First-principles data

## bixbyite In<sub>2</sub>O<sub>3</sub>, nickel at the indium position, S<sub>6</sub> site of the In sublattice, net charge +1, ignoring scattering by free electrons and holes
r²SCAN + T-matrix and Boltzmann transport results
remark: this method missed its lab check on dopants that give free carriers; the defect's scattering is probably a little low; the change in the bonds probably reaches beyond the atoms calculated
lattice thermal conductivity (LTC) with 1 × 10^17 defects/cm^3 at room temperature: 13.4 W m-1 K-1
lattice thermal conductivity κ<sub>L</sub> (300 K, 1e18 defects/cm³): 13.4 W m-1 K-1
lattice thermal conductivity κ<sub>l</sub> (300 K, 1e19 defects/cm³): 13.3 W m-1 K-1
lattice thermal conductivity (LTC) with 1 × 10^20 defects/cm^3 at room temperature: 12.5 W m-1 K-1
κ<sub>ph</sub> (T = 300 K, n<sub>def</sub> = 1 × 10²¹ cm⁻³): 8.91 W m-1 K-1

## MgO (space group Fm-3m), Zn on Mg's site, neutral, 1e20 defects/cm³
PBEsol (partly with r²SCAN force constants) + T-matrix and Boltzmann transport results
remark: the same calculation in r2SCAN missed its lab check
lattice thermal conductivity κ<sub>L</sub> at room temperature in the mass-only approximation for defect scattering: 46.2 W m-1 K-1
lattice thermal conductivity at room temperature with defect scattering from force-constant changes only: 52.5 W m-1 K-1

## ZB InAs, interstitial fluorine, defects of charge -1 at 1 × 10²⁰ cm⁻³, no scattering by free electrons or holes
HSE06 (partly with r²SCAN force constants) + T-matrix and Boltzmann transport results
remark: the same calculation in r2SCAN missed its lab check on dopants that give free carriers; the defect's scattering is probably a little low
LTC at room temperature with the defect modelled as massless and altering only the interatomic force constants: 18.3 W m-1 K-1

## C (space group Fd-3m), interstitial N, neutral, 1 unpaired electron, 1e20 defects/cm³
r²SCAN + T-matrix and Boltzmann transport results
remark: this method missed its lab check; leaves out scattering by the defect's spin or reorientation
LTC at room temperature with the defect modelled as massless and altering only the interatomic force constants: 995 W m-1 K-1

## zinc-blende GeSi (space group F-43m, cubic), interstitial sodium, modeled as ordered, charge state q = +1, no phonon scattering by electrons or holes
HSE06 (partly with r²SCAN force constants) + T-matrix and Boltzmann transport results
remark: the same calculation in r2SCAN missed its lab check on dopants that give free carriers; the real, disordered material conducts heat much less well
lattice thermal conductivity (LTC) with 1 × 10^17 defects/cm^3 at room temperature: 133 W m-1 K-1
lattice thermal conductivity κ<sub>L</sub> (300 K, 1e18 defects/cm³): 132 W m-1 K-1
lattice thermal conductivity κ<sub>l</sub> (300 K, 1e19 defects/cm³): 124 W m-1 K-1
lattice thermal conductivity (LTC) with 1 × 10^20 defects/cm^3 at room temperature: 88.7 W m-1 K-1
κ<sub>ph</sub> (T = 300 K, n<sub>def</sub> = 1 × 10²¹ cm⁻³): 41.5 W m-1 K-1

## 3C-SiC (space group F-43m, cubic), cobalt at the silicon position, defects of charge +1 at 1 × 10²⁰ cm⁻³, no scattering by free electrons or holes
HSE06 (partly with r²SCAN force constants) + T-matrix and Boltzmann transport results
remark: the same calculation in r2SCAN missed its lab check on dopants that give free carriers; the defect's scattering is probably a little low; may not be converged in the phonon mesh; from a small supercell, whose images affect the defect strongly
lattice thermal conductivity at room temperature with a boundary scattering length of 20 nm: 30.9 W m-1 K-1
lattice thermal conductivity at room temperature with a boundary scattering length of 100 nm: 70.0 W m-1 K-1
lattice thermal conductivity at room temperature with a boundary scattering length of 1000 nm: 134 W m-1 K-1

## wurtzite GaN (space group P63mc), B on Ga's site, neutral, 1e20 defects/cm³, averaged over directions
PBEsol (partly with r²SCAN force constants) + T-matrix and Boltzmann transport results
remark: the same calculation in r2SCAN missed its lab check; from a small supercell, whose images affect the defect strongly
lattice thermal conductivity κ<sub>L</sub> at room temperature in the mass-only approximation for defect scattering: 156 W m-1 K-1
lattice thermal conductivity at room temperature with defect scattering from force-constant changes only: 166 W m-1 K-1

## ZnInGaO4 (space group R3m), Be on Ga's site, ordered model, charge -1, no free-carrier scattering, 1e20 defects/cm³, averaged over directions
r²SCAN + T-matrix and Boltzmann transport results
remark: this method missed its lab check on dopants that give free carriers; the defect's scattering is probably a little low; the real, disordered material conducts heat much less well
lattice thermal conductivity at room temperature with a boundary scattering length of 20 nm: 4.93 W m-1 K-1
lattice thermal conductivity at room temperature with a boundary scattering length of 100 nm: 8.51 W m-1 K-1
lattice thermal conductivity at room temperature with a boundary scattering length of 1000 nm: 14.5 W m-1 K-1